Computed values

cyclo[C(CH3)(NCH3)N(CH3)SiH](ads) → SiHC(CH3)(NCH3)2(ads) on Ir(111) / RPBE//rev-vdW-DF2 (remark: a bond is so stretched that an adsorbate may be little more than its pieces; only an estimate, as no saddle converged; a reactant or product has no intact minimum; further bonds break past the saddle) / activation energy (E_a) relative to the adsorbed reactant state: 1.40 eV
H transfer from adsorbed Mo(N(CH3)2)4 to the surface to form Mo(CH3NCH2)(N(CH3)2)3* + H* on Mo(110) already covered with 11.4 Si atoms/nm², in-plane cell area 1.75 nm² / rev-vdW-DF2 (remark: this method missed its lab check on clean surfaces' barriers; includes a transfer of charge that depends on the cell, and is probably overstated) / activation energy (E_a) relative to the adsorbed reactant state: 0.52 eV
CHOH* dissociation to CH* + OH* on β-Mo2N(001) (Mo/N termination) / optB88-vdW//rev-vdW-DF2 (remark: the same calculation in rev-vdW-DF2 missed its lab check; the program warned about an electronic state; the saddle has no imaginary mode on a rigid slab) / activation energy (E_a) relative to the adsorbed reactant state: 0.23 eV
the reaction SiClF3* → SiClF2* + F* on Si/Ti-terminated C54-TiSi2(131) (axes a < b < c) / RPBE//rev-vdW-DF2 (remark: DFT didn't follow the whole path) / activation energy (E_a) relative to the adsorbed reactant state: 0.44 eV / saddle-point energy with respect to the gaseous reactant: 0.41 eV
the reaction SiH3CH3* → CH3* + SiH3* on Si-terminated IrSi(011) (axes b < a < c) / optB88-vdW//rev-vdW-DF2 (remark: the same calculation in rev-vdW-DF2 missed its lab check; it probably has a faster way to split; further bonds break past the saddle) / activation energy (E_a) relative to the adsorbed reactant state: 1.61 eV / saddle-point energy with respect to the gaseous reactant: 1.20 eV
loss of one H atom from adsorbed CCHCHCHC(C)CHC to the Ru(0001) surface, leaving CCHC(C)CHCHCC* and H*, at a CN precoverage of 2.0 per nm², in-plane cell area 1.02 nm² / r2SCAN+rVV10//rev-vdW-DF2 (remark: the same calculation in rev-vdW-DF2 missed its lab check on clean surfaces' barriers) / activation energy (E_a) relative to the adsorbed reactant state: 1.53 eV / E_a of the reverse step, with the products adsorbed apart as the reference: 1.11 eV / change in transition-state energy from the clean surface, with both energies relative to the gas: 0.27 eV
SiH2Cl(ads) → SiH2(ads) + Cl(ads) on tetragonal MoSi2(110) (Mo/Si termination) / RPBE//rev-vdW-DF2 / activation energy (E_a) relative to the adsorbed reactant state: 0.18 eV
reaction Cu(P(CH3)3)(Cp)* → Cu(Cp)* + P(CH3)3* on Al-terminated θ-CuAl2(001) / r2SCAN+rVV10//rev-vdW-DF2 (remark: the same calculation in rev-vdW-DF2 missed its lab check) / activation energy (E_a) relative to the adsorbed reactant state: 0.39 eV / saddle-point energy with respect to the gaseous reactant: -1.39 eV
Al(C2H5)F2* fragmentation step giving AlF2* + C2H5* on a NiAl(110) slab with an Al/Ni mixed termination / RPBE//rev-vdW-DF2 / activation energy (E_a) relative to the adsorbed reactant state: 0.90 eV / saddle-point energy with respect to the gaseous reactant: -0.07 eV
decomposition of surface-bound SiI2CH2CHCH2 to surface-bound CH2CHCH2 and SiI2 on silicon-terminated CoSi2(111) / RPBE//rev-vdW-DF2 / activation energy (E_a) relative to the adsorbed reactant state: 0.44 eV
reaction Ni(tmeda)Cl2* → NiCl2* + tmeda* on Ni/Si-terminated NiSi(111), tmeda: tetramethylethylenediamine / RPBE//rev-vdW-DF2 (remark: may be bound too weakly, as this method favours another spin; the path may rise further; it probably has a faster way to split; only an estimate, as no saddle converged) / activation energy (E_a) relative to the adsorbed reactant state: 0.39 eV / saddle-point energy with respect to the gaseous reactant: -0.10 eV
CH3CNC(CH3)NC(CH2)CH2* ⟶ CH2C(CH2)NC(CH3)NCCH2* + H* at the Ni-terminated (100) facet of δ-phase Ni2Si (lattice constants b < a < c) / RPBE//rev-vdW-DF2 / activation energy (E_a) relative to the adsorbed reactant state: 0.98 eV
the reaction C6H6* → CHCHCHCHCHCH* on Rh(111) / RPBE//rev-vdW-DF2 / activation energy (E_a) relative to the adsorbed reactant state: 1.50 eV / saddle-point energy with respect to the gaseous reactant: 0.89 eV
reaction Al(CH3CH(CH2)CH3)(Cp)* → Al(CH3CH(CH2)CH3)* + (Cp)* on Al-terminated RuAl(100) / optB88-vdW//rev-vdW-DF2 (remark: the same calculation in rev-vdW-DF2 missed its lab check) / activation energy (E_a) relative to the adsorbed reactant state: 0.61 eV
BH2Cl* → BHCl* + H* on Ni(111) / rev-vdW-DF2 (remark: this method missed its lab check) / activation energy (E_a) relative to the adsorbed reactant state: 0.17 eV / saddle-point energy with respect to the gaseous reactant: -1.73 eV
surface dissociation step CH2CHCCH* + * → CH2CHCC* + H* on Al/Co-terminated CoAl(110) / r2SCAN+rVV10//rev-vdW-DF2 (remark: the same calculation in rev-vdW-DF2 missed its lab check; the slab's lower magnetic state isn't used) / activation energy (E_a) relative to the adsorbed reactant state: 1.06 eV / saddle-point energy with respect to the gaseous reactant: -2.63 eV
*SiCl3CH3 → *SiCl2CH3 + *Cl on t-WSi2(112) (tetragonal phase, Si-terminated) / rev-vdW-DF2 (remark: this method missed its lab check) / activation energy (E_a) relative to the adsorbed reactant state: 0.65 eV / saddle-point energy with respect to the gaseous reactant: 0.21 eV
surface dissociation step CH2CCH2* + * → CH2CCH* + H* on Al/Rh-terminated RhAl(110) / rev-vdW-DF2 (remark: this method missed its lab check) / activation energy (E_a) relative to the adsorbed reactant state: 0.80 eV / saddle-point energy with respect to the gaseous reactant: -0.83 eV
the reaction CH2CH* → CH2C* + H* on Al/Sc-terminated Al3Sc(111) / RPBE//rev-vdW-DF2 / activation energy (E_a) relative to the adsorbed reactant state: 0.95 eV
the reaction Ti(CH3C(CH2)CH3)CpCl2* → TiCpCl2* + CH3C(CH2)CH3* on Al-terminated Al3Ti(110) / r2SCAN+rVV10//rev-vdW-DF2 (remark: the same calculation in rev-vdW-DF2 missed its lab check; the barrier may be far too high, as the path may not begin at the reactant's lowest pose) / activation energy (E_a) relative to the adsorbed reactant state: 0.22 eV